Simulation summary

Crystal  Space group  Case  Theory  Result
cubic Co3 Ni1  Pm-3m  -  DFT (PBEsol)  phonon-limited resistivity at 300 K along the best direction 2.03 μΩ cm; mean spin polarisation of a current that phonons alone scatter 92 %; size of the mean spin polarisation of a current that phonons alone scatter 92 %; largest spin polarisation along any direction of a current that phonons alone scatter 92 %
tetragonal B1 Ni2  I4/mcm  spin-orbit: if heavy  DFT (r2SCAN)  phonon-limited resistivity at 300 K along the best direction 6.14 μΩ cm; ratio of the highest to the lowest resistivity by direction 1.58; phonon-limited resistivity at 77 K by Ziman's formula in r2SCAN, with any correction for spin-orbit coupling 0.76 μΩ cm; rise of the phonon-limited resistivity with temperature at 300 K in r2SCAN, with any correction for spin-orbit coupling 0.418 % per K; Drude lifetime of the electrons at 300 K in r2SCAN, with any correction for spin-orbit coupling 23.3 fs; plasma energy in r2SCAN, with any correction for spin-orbit coupling 5.08 eV